Calculated properties

Formula, Space group, System, Theory, Remark, Result
β-Si3N4, P63/m, "C on N's site next to Si on N's site, charge +1, spin 1/2, on the N site with 3 Si at a mean 1.73 Å and the N site with 3 Si at a mean 1.73 Å, about C1 symmetry, nucleus: N with 3 Si at 1.70 to 1.76 Å, 2.81 Å from the atom with the most spin", HSE06, this charge is never the stable one, isotropic ¹⁴N hfcc 13.2 MHz; ¹⁴N anisotropic hyperfine constant b (A∥ = a + 2b) 5.76 MHz; e²Qq/h (¹⁴N) -1.71 MHz; η 0.31; atomic spin population (Voronoi partitioning) 0.102 electrons; s-projected spin magnetization within the atom's PAW sphere 0.006 electrons
wurtzite AlN, -, "complex formed by a B-on-Al substitution and a Hf-on-Al substitution, charge 0, spin 1/2, about C1 symmetry, nucleus: N with 4 Al at 1.89 to 1.92 Å, 3.54 Å from the atom with the most spin", HSE06, -, isotropic ¹⁴N hfcc 22.0 MHz; ¹⁴N anisotropic hyperfine constant b (A∥ = a + 2b) 1.22 MHz; e²Qq/h (¹⁴N) 0.33 MHz; η 0.50; atomic spin population (Voronoi partitioning) 0.049 electrons; s-projected spin magnetization within the atom's PAW sphere 0.007 electrons
alpha-GaN, -, "Tc-on-Ga substitution, charge +2, spin 1, about C3v symmetry, nucleus: N with 1 Tc at 1.90 Å and 3 Ga at 2.02 to 2.04 Å, 1.9 Å from the atom with the most spin, mean of 3 alike", PBEsol on HSE06 geometries, -, isotropic ¹⁴N hfcc -1.00 MHz; ¹⁴N anisotropic hyperfine constant b (A∥ = a + 2b) -1.21 MHz; e²Qq/h (¹⁴N) 0.31 MHz; atomic spin population (Voronoi partitioning) 0.089 electrons
hexagonal BN, -, "complex formed by a B-on-N antisite defect and H in an interstitial position, at the measured lattice, charge 0, spin 1/2, about Cs symmetry, nucleus: N with 3 B at 1.43 to 1.46 Å, 2.66 Å from the atom with the most spin, mean of 2 alike", r²SCAN on HSE06 geometries, in a test radical the isotropic part was over 25% off the all-electron value, isotropic ¹⁴N hfcc 4.05 MHz; ¹⁴N anisotropic hyperfine constant b (A∥ = a + 2b) 1.79 MHz
4H-SiC, -, "complex formed by a Mg-on-Si substitution and a N-on-C substitution, 4H polytype, charge 0, spin 1/2, on the hexagonal site of C and the quasi-cubic site of Si, about C1 symmetry, nucleus: N with 3 Si at 1.82 to 1.83 Å and 1 Mg at 2.07 Å, part of the defect, 3.48 Å from the atom with the most spin", PBEsol on HSE06 geometries, -, isotropic ¹⁴N hfcc 0.14 MHz; ¹⁴N anisotropic hyperfine constant b (A∥ = a + 2b) 0.52 MHz; e²Qq/h (¹⁴N) -2.10 MHz; atomic spin population (Voronoi partitioning) 0.007 electrons
alpha-Al2O3, -, "complex formed by a Mg-on-Al substitution and a N-on-O substitution, charge -1, spin 1/2, about C1 symmetry, nucleus: N with 3 Al at 1.86 to 1.96 Å and 1 Mg at 2.18 Å, part of the defect and with the most spin", PBEsol on HSE06 geometries, -, isotropic ¹⁴N hfcc 16.0 MHz; ¹⁴N anisotropic hyperfine constant b (A∥ = a + 2b) 35.9 MHz; e²Qq/h (¹⁴N) 5.85 MHz; atomic spin population (Voronoi partitioning) 0.776 electrons